First-principles data

Fe_Al in AlNi (space group Pm-3m) was studied in RPBE on r2SCAN geometries (remark: not checked against measurements), where its solution energy (against bulk Fe and bulk Al) equals 1.35 eV. Within ωB97M-V//ωB97X-D3(BJ), gaseous Ge(OAc) (name: (acetato)germanium) (remark: not checked against measurements) is found to have an adiabatic electron affinity (the anion is rearranged) of 0.67 eV. Within LAK on r2SCAN geometries, an In atom (bonded to 6 O; to 5 O without the defect; 3.82 Å from the defect) at interstitial H (charge -1; as H on metal; nearest metals In at 1.9 Å, In at 2.1 Å, Ga at 2.2 Å, Zn at 3.0 Å and Zn at 3.1 Å) in amorphous phase of In-Ga-Zn-O with 5:1:3 cation stoichiometry (remark: such values missed their lab check, which had only other elements; a learned potential made the glass; usually not the lowest form at this charge) is found to have a quadrupole coupling C_Q of ¹¹⁵In of -172 MHz. Within r2SCAN+rVV10, B2H6 adsorbed on bare α-quartz SiO2(0001), closed by siloxane bridges (coverage 0.70 per nm², intact) is found to have a net Bader charge on the adsorbate of 0.00 e and a vacuum level shift on adsorption of 0.02 eV. Within DFT-r2SCAN, an excess Mg atom in non-crystalline AlN (charge state +2, averaged over cells) (remark: a learned potential made the glass) is found to have a Bader charge of Mg (at the transition state of migration) of 1.68 e, a net spin moment (at the transition state of migration) of 0 μB, a distance from Mg to its nearest atom (at the transition state of migration) of 1.92 Å and a strain energy of the glass (at the transition state of migration) of 4.68 eV. Within DFT-PBEsol, wurtzite Al0.67Sc0.33N with B on 4.17% of the cation sites (stress-free, one quasi-random Al30Sc16B2N48 cell) is found to have a longitudinal sound speed along c at open circuit of 8.53 km/s. N2O on unpassivated MgO(100) (adsorbed as the whole molecule, 0.71 per square nanometre) was studied in RPBE-D3//r2SCAN+rVV10, where its adsorption energy (negative if bound) equals -0.24 eV. Within ωB97M-V//ωB97X-D3(BJ), the removal of one hydrogen atom from an isolated SbH2(NH2) molecule to leave SbH(NH2) (remark: not checked against measurements) is found to have a bond dissociation energy at 0 K of 2.67 eV. Within harmonic transition-state theory on r2SCAN+rVV10//rev-vdW-DF2, the reaction SiI* → I* + Si* on Si/Ti-terminated C54-TiSi2(131) (axes a < b < c) (remark: the same calculation in rev-vdW-DF2 missed its lab check on barriers) is found to have a log10 of the backward rate constant in s⁻¹ (300 °C, per site at unit coverages) of -1.6. Within r2SCAN-D4//ωB97X-D3(BJ), gaseous GaMe(NH2)2 (name: diamido(methyl)gallium) (remark: this method's mean absolute error is over its lab check's limit) is found to have a vertical ionization energy of 8.40 eV. Within RPBE + a Boltzmann size-effect model, B2 ReTi (no grain boundaries, completely diffuse surface scattering, orientation average) (remark: not checked against measurements; its bulk resistivity comes from a calculation that missed its lab check) is found to have a square-wire resistivity at 295 K (5 nm wide) of 19.4 μΩ cm, a square-wire resistivity at 295 K (10 nm wide) of 13.0 μΩ cm, a square-wire resistivity at 295 K (20 nm wide) of 9.72 μΩ cm and a square-wire resistivity at 295 K (50 nm wide) of 7.81 μΩ cm. Within LAK on r2SCAN geometries, an O atom (bonded to 3 Ga; 3.99 Å from the defect) at an O vacancy holding one H (charge +1; as H on metal; the missing O was bonded to 3 Ga; nearest metals Ga at 1.8 Å, Ga at 1.8 Å, Ga at 2.6 Å, Ga at 3.1 Å and Ga at 3.4 Å) in amorphous-phase Ga2O3 (remark: such values missed their lab check; a learned potential made the glass) is found to have a quadrupole coupling C_Q of ¹⁷O of 5.65 MHz. The (0001) lamella of four cubic-stacked layers in InP (space group P6_3mc) (for the pair of bounding faces) was studied in HSE06 on r2SCAN geometries (remark: not checked against measurements), where its fault energy equals -36.5 mJ/m². Within DFT-r2SCAN, a free-standing 1.13 nm thick (110) film of MoSi2 (space group I4/mmm) (5 atomic layers, with 5.6 O atoms/nm² adsorbed in an ordered layer on the top face) is found to have a density of states at the Fermi level (per atom of the conductor) of 0.260 states/(eV atom). An In atom (with a share of the trapped electrons; neighbours O at 2.06, 2.07, 2.17, 2.26 and 2.27 Å; nearest metal In at 3.02 Å; 4.7 Å from the defect) at an O vacancy holding one H (charge -1; as H on metal; the missing O was bonded to 2 In, 1 Ga and 1 Zn; nearest metals Zn at 1.9 Å, Ga at 2.0 Å, In at 2.1 Å, In at 2.4 Å and Ga at 3.4 Å) in amorphous phase of In-Ga-Zn-O with 3:1:2 cation stoichiometry was studied in DFT-r2SCAN (remark: not checked against measurements; a learned potential made the glass; it may ionize in a larger cell; metals trap two of the electrons, and in HSE06 such forms are almost never as stable as charge +1; without the cell's charged background, about 0.2 eV higher per unit of positive charge; with the core hole its sign may differ), where its initial-state In 1s binding-energy shift (relative to its element's mean in the defect-free film) equals 0.23 eV and its initial-state In 1s binding-energy shift (relative to the same atom without the defect) equals 0.54 eV. dissociative electron attachment to gas-phase LaCl3(NH3) yielding Cl⁻ and LaCl2(NH3) was studied in B2GP-PLYP-D3(BJ)//ωB97X-D3(BJ) (remark: not checked against measurements), where its thermochemical threshold energy at 0 K equals 2.08 eV. Within r2SCAN+rVV10, SiCl4/monolayer WSe2, freestanding (adsorbed as the whole molecule, 0.66 per square nanometre) is found to have a shortest nonbonded distance from adsorbate Cl to surface Se of 3.82 Å and a largest change in Si-Cl bond length on adsorption of 0.002 Å. Ir_Si in Si-I (charge state +1, free-carrier scattering neglected) was studied in HSE06 (partly with r2SCAN force constants) + T-matrix and Boltzmann transport (remark: the same calculation in r2SCAN missed its lab check on dopants that give free carriers; from a small supercell, whose images affect the defect strongly), where its threshold defect concentration (lowering the lattice thermal conductivity at 300 K by 10%) equals 1.5e+18 cm⁻³ and its threshold defect concentration (lowering the lattice thermal conductivity at 300 K by 50%) equals 4.1e+19 cm⁻³. Within r2SCAN-D4/SMD//B3LYP-D4, the aqueous cleavage of the Al-O bond of [AlF2(H2O)3-OH2]⁺ by water (water exchange in pure water, 3 additional explicit water molecules) (remark: this method missed its lab check; ωB97M-V's barriers on metals are below measured ones) is found to have a Gibbs energy barrier at 25 °C (largest rise from the reactants or any minimum reached first) of 33.7 kJ/mol and a log10 of the Eyring rate per bond in s⁻¹ (25 °C, in pure water) of 6.9. Within DFT-HSE06, an As vacancy near the interface of Al2O3 on cation-terminated In0.5Ga0.5As(001) (1.9 Å in from the Al2O3-covered, cation-terminated bottom (001) surface of In0.5Ga0.5As, interface 2, site coordinated to 2 Ga and 2 In) (remark: one site in one model; this method missed its lab check) is found to have an isotropic Ga-69 hyperfine coupling of the atom with the most spin (charge state -2) of 521.9 MHz. Within HSE06 on r2SCAN+rVV10 geometries, Si-doped polar orthorhombic HfO2 (Pca2₁) with Si on 6.25% of cation sites (film orientation (001), biaxial strain -2%, one Hf30Si2O64 SQS, switching path: uniform, via Pbcm, oxygen through the cation planes) (remark: not checked against measurements) is found to have a switching barrier of 179.8 meV per formula unit. Pt in place of one Ir atom 4.4 Å below the Al/Ir-terminated IrAl(110) surface was studied in rev-vdW-DF2 (remark: this method missed its lab check on pure metals), where its substitution energy (Pt taken from solid Pt, Ir returned to solid Ir) equals 0.18 eV. Within rev-vdW-DF2//r2SCAN+rVV10, the etch reaction Rh(s) + 2 HCl(g) + PMe3(g) → RhCl2(PMe3)(g) + H2(g) of Rh bulk crystal (space group Fm-3m) (remark: only r2SCAN+rVV10 has a lab check's verdict) is found to have an overall reaction energy per atom removed of 0.24 eV. the reaction Me-amd* → CH3NC(CH3)NCH2* + H* on Al-terminated RuAl(100) (Me-amd: N,N'-dimethylacetamidinate) was studied in RPBE//rev-vdW-DF2, where its activation barrier from the adsorbed reactant equals 1.75 eV. the N_O defect in a-In-Ga-Zn-O with a cation ratio of In:Ga:Zn = 2:1:2 (parent site O, CN = 3: Ga (1.80 Å), Zn (1.96 Å), In (2.10 Å)) was studied in HSE06 (relaxed in HSE06) (remark: a learned potential made the glass; not checked against measurements, and a related check on crystals missed; one site in one model), where its reaction energy of filling the O vacancy (negative if favourable) (from ½N2, charge 0 when empty and -1 when filled, Fermi level at the conduction band minimum) equals 0.86 eV and its reaction energy of filling the O vacancy (negative if favourable) (from ½N2, charge +2 when empty and -1 when filled, Fermi level at the conduction band minimum) equals 0.31 eV. Within r2SCAN+rVV10, MoCl5 adsorbed on amorphous HfO2 with 6.7 OH per 100 Å² of surface (1.19 nm² surface unit cell) (remark: includes a rearrangement of the surface; one patch of a glass that a learned potential made) is found to have a change in the cell's dipole moment on adsorption (positive if its positive end points outward) of -0.54 e Å, a zero-point correction to the adsorption energy of 0.03 eV and a harmonic entropy of adsorption (250 °C, 1 bar) of -193 J/(mol K). Within r2SCAN + T-matrix and Boltzmann transport, As_Al in w-AlN (neutral defects, 1 × 10²⁰ cm⁻³, directionally averaged) (remark: this method missed its lab check) is found to have a lattice thermal conductivity at 200 K of 165 W/(m K), a lattice thermal conductivity at 400 K of 96.1 W/(m K) and a lattice thermal conductivity at 600 K of 71.0 W/(m K). Within DFT (LDA), Pca2₁ ZrO2 with 6.25% Al on cation sites, compensated by vacancies on 1.56% of O sites ((111) film, in-plane biaxial strain -1%, a single quasi-random Zr30Al2O63 configuration) (remark: not checked against measurements; the polar phase is strongly distorted) is found to have a lattice constant a of 5.174 Å, a lattice constant b of 4.993 Å and a lattice constant c of 4.997 Å. A Ga atom (neighbours O at 1.84, 1.85 and 1.87 Å; H at 1.59 Å; nearest metal Zn at 2.69 Å; 1.59 Å from the defect) at an O vacancy holding two H (charge 0; as two H on metals; the missing O was bonded to 1 In, 1 Ga and 1 Zn; nearest metals Ga at 1.9 Å, Zn at 2.3 Å, In at 2.5 Å, Ga at 2.8 Å and Ga at 3.1 Å) in amorphous-phase InGaZnO4 was studied in HSE06 on r2SCAN geometries (remark: such values missed their lab check; a learned potential made the glass; includes a lasting rearrangement of the glass), where its quadrupole coupling C_Q of ⁷¹Ga equals -14.5 MHz and its field-gradient asymmetry η equals 0.69. Within rev-vdW-DF2 on r2SCAN+rVV10 geometries, one HCl molecule in SiO2 glass with six Si atoms per OH group (represented by Si36O75H6) (bottleneck of one cell, ring = 10 Si + 10 O, d(bottleneck center–nearest atom) = 2.24 Å in the unperturbed host, guest–host d_min = 2.12 Å for H···O) (remark: not checked against measurements; the glass is a bond-switching model) is found to have a barrier to permeation (highest point of the easiest path through the glass, relative to the free gas) of 0.57 eV and a barrier to diffusion (highest point of the easiest path through the glass, relative to the lowest site) of 0.96 eV. A Ga atom (bonded to 4 O; 3.09 Å from the defect) at interstitial H (charge -1; as H on metal; nearest metals Zn at 1.6 Å, In at 2.1 Å, Ga at 2.4 Å, Ga at 3.1 Å and Ga at 3.2 Å) in amorphous phase of In-Ga-Zn-O with 1:3:2 cation stoichiometry was studied in HSE06 on r2SCAN geometries (remark: such values missed their lab check; a learned potential made the glass; usually not the lowest form at this charge; includes a lasting rearrangement of the glass), where its quadrupole coupling C_Q of ⁷¹Ga equals 13.0 MHz. Within DD-PBE0 on HSE06 geometries, P_Si-V_Si in 4H-SiC (4H polytype, charge -1, spin 1, on the hexagonal site of Si and the quasi-cubic site of Si, about Cs symmetry, nucleus: Si with 4 C at 1.83 to 1.92 Å, 1.83 Å from the atom with the most spin, mean of 2 alike) (remark: the isotropic part lacks core polarization) is found to have an isotropic ²⁹Si hyperfine coupling a of 11.0 MHz and an axial ²⁹Si hyperfine coupling b (A∥ = a + 2b) of -0.77 MHz.